Computed values

Zr3Se2Te4 [P-3m1], Bi substituting for Se, 1 in 8 | vdW-DF2 | density of states within about 0.4 eV of the Fermi level 0.318 states/eV per atom
Al3 Ru2 [I4/mmm, #139], vanadium on the Ru site, on 1 of 10 sublattice sites | r2SCAN-L | density of states within about 0.4 eV of the Fermi level 0.304 states/eV per atom | spin polarisation near the Fermi level 7.45 % | net spin moment of the cell 1.327 μB | largest spin moment on one atom 1.156 μB
Au3 Ba2 Sn1 Zn4 [C222, #21], neutral antisite Sn on the Au sublattice (4-fold site), cell size N_atoms = 30 | optPBE-vdW | density of states within about 0.4 eV of the Fermi level 0.481 states/eV per atom
ordered Sn0.5Si3.5C [Cm, #8], neutral Si-site vacancy (site 6 of 7), cell size N_atoms = 30 | r²SCAN | density of states within about 0.4 eV of the Fermi level 0.059 states/eV per atom